Simulation summary

| Formula | System | Functional | Remark | dTS(Mo–S), reacting atoms [Å] | dTS(Mo–C), reacting atoms [Å] |
|---|---|---|---|---|---|
| amorphous Al₂O₃ surface bearing 7.2 OH groups per nm² | reaction [CH3S]* + Mo(CO)6 → [CH3S]Mo(CO)5* + CO at a full inhibitor layer of methanethiol (bound by MeSH + OH* → CH3S* + H2O; 4.5 per nm²), less one molecule per cell,, lateral cell area: 1.11 nm² | r²SCAN+rVV10 | an unconfirmed saddle; one patch of a glass that a learned potential made; the slab has a lower form | 3.15 | 2.73 |